Computed values

At the optB86b-vdW level, a bilayer of GaSe-type In2SeTe (Se-In-In-Te from the bottom) on GaSe-type In2SeTe (Te-In-In-Se from the bottom) in AbbA CbbC stacking (sites lettered from the bottom, anions in capitals) (remark: not checked against measurements) shows an interlayer shear mode of rigid layers of 15.7 cm⁻¹ and an interlayer breathing mode of rigid layers of 21.1 cm⁻¹.
At the rev-vdW-DF2 level, a bilayer of PtSSe (Se-Pt-S from the bottom) on PtSSe (S-Pt-Se from the bottom) in AbC BcA stacking (atomic planes listed from the bottom, A/B/C for anions and a/b/c for cations) (remark: not checked against measurements) shows an interlayer shear mode of rigid layers of 13.1 cm⁻¹ and an interlayer breathing mode of rigid layers of 27.2 cm⁻¹.
At the optB86b-vdW level, a bilayer of H-WSeTe (Se-W-Te from the bottom) on H-WSeTe (Te-W-Se from the bottom) in AbA BaB stacking (atomic planes listed from the bottom, A/B/C for anions and a/b/c for cations) (remark: not checked against measurements) shows an interlayer shear mode of rigid layers of 13.8 cm⁻¹ and an interlayer breathing mode of rigid layers of 25.4 cm⁻¹.